Calculated properties

the Ba-Pt-Au compound Ba$_8$Pt$_3$Au [R$\bar{3}$m] was studied in r2SCAN+rVV10, where its computed E$_g$ (with SOC) equals 0.00 eV.
cobalt rhodium telluride (CoRhTe$_4$) [P2/m] was studied in HSE, where its computed E$_g$ (with SOC) equals 0.00 eV.
Within HSE, BiRhS2 [R-3m] is found to have a computed E$_g$ (with SOC) of 0.00 eV.
Sb$_4$Se$_3$ [R$\bar{3}$m] was studied in HSE, where its computed E$_g$ (with SOC) equals 0.00 eV.
the Ta-Co-Al compound TaCo$_9$Al$_2$ [P4/mmm] was studied in r²SCAN, where its computed E$_g$ (with SOC) equals 0.00 eV.
the Sc-Hf-Ti compound ScHf$_2$Ti$_3$ [P$\bar{6}$2m] was studied in r²SCAN, where its computed E$_g$ (with SOC) equals 0.00 eV.
Within HSE, KRhPaS3 [Cmcm] is found to have a computed E$_g$ (with SOC) of 0.00 eV.
sodium lithium protactinium selenide (NaLi$_4$Pa$_3$Se$_8$) [R$\bar{3}$m] was studied in r²SCAN, where its computed E$_g$ (with SOC) equals 0.00 eV.
the Dy-Ir-Ga compound Dy$_3$Ir$_3$Ga$_8$ [Immm] was studied in r²SCAN (remark: 4f levels left out), where its computed E$_g$ (with SOC) equals 0.00 eV.
Within r²SCAN, CuCm2O4 [I4/mmm] is found to have a computed E$_g$ (with SOC) of 0.00 eV.
the V-Ir-Pt compound V$_2$Ir$_5$Pt [Amm2] was studied in r²SCAN, where its computed E$_g$ (with SOC) equals 0.00 eV.
Within r2SCAN+rVV10, the Ba-Au-Bi compound Ba$_4$AuBi$_2$ [R$\bar{3}$m] is found to have a computed E$_g$ (with SOC) of 0.00 eV.